Computed values

Lu2Mn3NiSn4 (C222) | DFT-r2SCAN (remark: doubtful) | ΔE_f -0.2 eV atom⁻¹